First-principles data

Ag2CuAl9 (space group C2/m) was studied in PET-OMat-S (machine-learned potential), where its bulk modulus equals 79 GPa.